(101̄1) ZnMn₂O₆ surface in P3̄1m, t_film = 11.9 Å
functional: r²SCAN
electron work function: 6.91 eV